Calculated properties

Compound, Symmetry, Method, Calculated band gap Eg [eV]
MnTaO4, "P-1, no. 2", hybrid DFT (HSE06), 2.75